When the (110) surface of Sc3InN4 (P4/mmm) (11.3 Å film) is calculated with DFT (PBEsol), the electron affinity is 3.14 eV. We ran DFT (PBE) on Si2CN4(100) surface (Aea2) (8.3 Å film) and found that its electron affinity is 2.75 eV. We ran HSE06@PBE on a 2D sheet of WMoTe4 (Pmma) (3 layers) and found that its electron affinity is 3.50 eV. We ran DFT (PBEsol) on AlGaP2(11-20) surface (P3m1) (5.8 Å film) and found that its electron affinity is 4.54 eV. When anatase-type SnO2(110) surface (7.1 Å film) is calculated with HSE06@PBE, the electron affinity is 4.98 eV. Measurements on SnO2 (P42/mnm) find an electron affinity of 4.8 eV. When YSc2N3(010) surface (Immm) (9.4 Å film) is calculated with revPBE, the electron affinity is 2.71 eV. We ran DFT (PBEsol) on Ga2NAs(11-20) surface (P3m1) (3.6 Å film) and found that its electron affinity is 3.29 eV. We ran DFT (PBE) on the (010) surface of MnSbS2Br (C2/m) (7.6 Å film) and found that its electron affinity is 4.36 eV. When a thin (110)-oriented layer of ScAlN2 (about 8 Å thick ({100} on the underlying cubic axes), with Ga for the outermost Sc) is calculated with RPBE, the electron affinity is 3.36 eV. We ran r2SCAN+D3(BJ) on a 2D sheet of 2H β-GaSe (1 layer) and found that its electron affinity is 3.49 eV. Experimentally, GaSe (phase not stated) has an electron affinity of 3.35 eV. When rock-salt RbF(001) surface (Fm-3m) (11.5 Å film) is calculated with HSE06@PBE, the electron affinity is 0.66 eV. We ran DFT-LDA on a 2D sheet of TiSSe (R3m) (5 layers) (remark: doubtful) and found that its electron affinity is 5.94 eV. We ran r2SCAN meta-GGA on cinnabar CdTe(10-10) surface (17.0 Å film) and found that its electron affinity is 3.88 eV. Measurements on CdTe (F-43m) find an electron affinity of 4.28 eV (p-type). We ran DFT-LDA on CuPt-type Ga2AsSb(11-20) surface (8.3 Å film) and found that its electron affinity is 4.22 eV. We ran PBE+D3(BJ) on a 2D sheet of HfZrS4 (C2/m) (1 layer) and found that its electron affinity is 5.27 eV. When a 2D sheet of W3MoS7Te (Cm) (2 layers) is calculated with PBE0@PBE (remark: doubtful), the electron affinity is 3.01 eV. We ran DFT (PBEsol) on Sr4CuCoN4(100) surface (C2/m) (6.2 Å film) and found that its electron affinity is 1.91 eV. We ran HSE06@PBE on the (010) surface of BiF3 (Pnma) (10.8 Å film) and found that its electron affinity is 3.35 eV. When AlGaAs2(100) surface (P-4m2) (6.1 Å film) is calculated with DFT-LDA, the electron affinity is 4.98 eV. When GaAlN2(11-20) surface (P3m1) (4.7 Å film) is calculated with DFT (PBEsol), the electron affinity is 3.90 eV. When a sheet of BiSbTe3 (R3m) (2 layers) is calculated with PBEsol+D3 (remark: doubtful), the electron affinity is 4.50 eV. We ran DFT (PBEsol) on the (001) surface of LiAlO2 (P41212) (6.3 Å film) and found that its electron affinity is 2.53 eV. We ran HSE06@PBE on a sheet of CdCl2 (R-3m) (2 layers) and found that its electron affinity is 3.91 eV. When HfSnO4(010) surface (Pnc2) (7.3 Å film) is calculated with DFT (PBE), the electron affinity is 5.32 eV.